Computed values

| Compound | Symmetry | System | Method | Average DOS within approximately ±0.2 eV of the Fermi level [states/eV per atom] | ΔE vs. the undeformed cell [meV per atom] | σ (uniaxial, tension positive) [GPa] |
|---|---|---|---|---|---|---|
| Nb2WCo4Ag | Pmmm | +3% uniaxial strain along [100], other dimensions held | DFT (PBEsol) | 0.936 | 10.77 | 8.995 |